Compound & Symmetry & Theory & Formation energy per atom [eV/atom] & expt. \\
\hline
Mg2SiO4 & Pmma & DFT-r2SCAN & -3.00 & Mg2SiO4 (forsterite, Pnma): formation enthalpy -2173 kJ/mol (298.15 K) \\